1. CaMgGe₂P₄ (space group No. 82), on the lattice of CaMgSi2P4: HSE06 mean nearest-neighbor separation 2.366 Å, average Ge-site bond length (4 nearest neighbors) 2.277 Å
2. Sn5Se2Te3 (space group Immm), on the lattice of Pb5Se2Te3: r²SCAN mean nearest-neighbor separation 3.139 Å, average Sn-site bond length (6 nearest neighbors) 3.200 Å
3. diiron silicide (space group No. 164), +1% biaxial strain in the (0001) plane, other dimensions held: PBEsol mean nearest-neighbor separation 2.373 Å, shortest center-to-vertex distance in the Fe coordination polyhedron 2.365 Å, longest Fe–neighbour distance in the first coordination sphere 2.424 Å
4. Mg₂VO₃ (space group No. 71), +2% uniaxial strain along [010], other dimensions held: HSE06 mean nearest-neighbor separation 2.094 Å, shortest center-to-vertex distance in the O coordination polyhedron 2.074 Å, longest O–neighbour distance in the first coordination sphere 2.170 Å
5. Y₂Ga₂Sn₂N (space group No. 139), on the lattice of Y2Ga2Ge2N: r²SCAN mean nearest-neighbor separation 2.382 Å, average Sn-site bond length (9 nearest neighbors) 2.968 Å
6. ordered Sn₀.₂₅Si₀.₇₅O₂ (space group No. 5), +4.5% biaxial strain in the (001) plane, other dimensions held: PBEsol mean nearest-neighbor separation 1.651 Å, shortest center-to-vertex distance in the O coordination polyhedron 1.620 Å, longest O–neighbour distance in the first coordination sphere 1.635 Å
7. InGaNSb (space group No. 156), on the lattice of InAlNSb: r²SCAN mean nearest-neighbor separation 2.343 Å, mean radius of the first coordination shell around the gallium site 2.015 Å
8. InBPAs (space group R3m), on the lattice of GaBPAs: r²SCAN mean nearest-neighbor separation 2.106 Å, average In-site bond length (4 nearest neighbors) 2.407 Å